Computed values

Task: estimate the r²SCAN+rVV10 result for an inhibitor layer of (dimethylamino)trimethylsilane (bound by SiMe3(NMe2) + H* → SiC3H9* + C2H7N) on OH-terminated amorphous SiO2 (4.1 OH nm⁻²) (1.45 nm² periodic slab, molecular surface concentration 0.7 nm⁻²) (remark: one patch of a glass that a learned potential made; the slab has a lower form).
Answer: average length of the Si–O bonds anchoring the molecules to the surface 1.65 Å, mean q_B of the largest adsorbed fragment of each molecule 0.88 e and inhibitor-induced change in the dipole moment of the cell, relative to the uninhibited surface, positive if its positive end points away from the surface 0.07 e Å